Task: estimate the r2SCAN with the coupling to phonons result for Mg3B5C [Cmmm].
Answer: electronic heat capacity coefficient calculated with r2SCAN, after any correction for spin-orbit interaction 3.84 mJ/(mol K²)

Task: estimate the r2SCAN with the coupling to phonons result for TiV2C3 [P-3m1] (spin-orbit: if heavy).
Answer: electronic heat capacity coefficient calculated with r2SCAN, after any correction for spin-orbit interaction 11.09 mJ/(mol K²)

Task: estimate the r2SCAN with the coupling to phonons result for NaLi2C12 [P6/mmm] (spin-orbit: if heavy).
Answer: electronic heat capacity coefficient calculated with r2SCAN, after any correction for spin-orbit interaction 7.40 mJ/(mol K²)

Task: estimate the r2SCAN with the coupling to phonons result for CaInSi [P3m1] (spin-orbit: if heavy).
Answer: electronic heat capacity coefficient calculated with r2SCAN, after any correction for spin-orbit interaction 5.05 mJ/(mol K²)

Q: What does r2SCAN with the coupling to phonons give for Mo2TcSi [P42/mmc] (spin-orbit: if heavy)?
A: The electronic heat capacity coefficient calculated with r2SCAN, after any correction for spin-orbit interaction is 8.46 mJ/(mol K²).

Q: What does r2SCAN with the coupling to phonons give for Nb3Ag [Cmmm] (spin-orbit: if heavy)?
A: The electronic heat capacity coefficient calculated with r2SCAN, after any correction for spin-orbit interaction is 8.97 mJ/(mol K²).

Task: estimate the r2SCAN with the coupling to phonons result for trigonal BaSi2 [P-3m1] (spin-orbit: if heavy).
Answer: electronic heat capacity coefficient calculated with r2SCAN, after any correction for spin-orbit interaction 2.67 mJ/(mol K²)

Task: estimate the r2SCAN with the coupling to phonons result for RhGa8 [I4/mcm] (spin-orbit: if heavy).
Answer: electronic heat capacity coefficient calculated with r2SCAN, after any correction for spin-orbit interaction 12.86 mJ/(mol K²)

Task: estimate the Eliashberg theory (on r2SCAN's linear response, with PBEsol's spin-orbit correction) result for In2SnTe3 [I4/mmm].
Answer: electronic heat capacity coefficient calculated with r2SCAN, after any correction for spin-orbit interaction 7.98 mJ/(mol K²), T_c (anisotropic Eliashberg, r2SCAN, any SOC correction included) 2.3 K, total EPC strength 0.71, superconducting T_c within the isotropic approximation to Eliashberg theory 2.3 K, clean-limit London penetration depth (r2SCAN, with any spin-orbit correction) 58 nm and ξ_clean (r²SCAN, incl. spin-orbit coupling correction, if any) 288 nm

Task: estimate the r2SCAN with the coupling to phonons result for Co2NiGe6 [P-3m1] (spin-orbit: if heavy).
Answer: electronic heat capacity coefficient calculated with r2SCAN, after any correction for spin-orbit interaction 7.96 mJ/(mol K²)

Task: estimate the Eliashberg theory (on r2SCAN's linear response, with PBEsol's spin-orbit correction) result for 1T-TiTe2 [P-3m1].
Answer: electronic heat capacity coefficient calculated with r2SCAN, after any correction for spin-orbit interaction 3.70 mJ/(mol K²), T_c (anisotropic Eliashberg, r2SCAN, any SOC correction included) 0.0 K, total EPC strength 0.30, superconducting T_c within the isotropic approximation to Eliashberg theory 0.0 K, λ⟨ω²⟩ (r2SCAN, with any SOC correction) 77 meV² and ω_log (r2SCAN, with any SOC correction) 13.6 meV

Task: estimate the r2SCAN with the coupling to phonons result for Ba4O3 [R-3m].
Answer: electronic heat capacity coefficient calculated with r2SCAN, after any correction for spin-orbit interaction 9.44 mJ/(mol K²)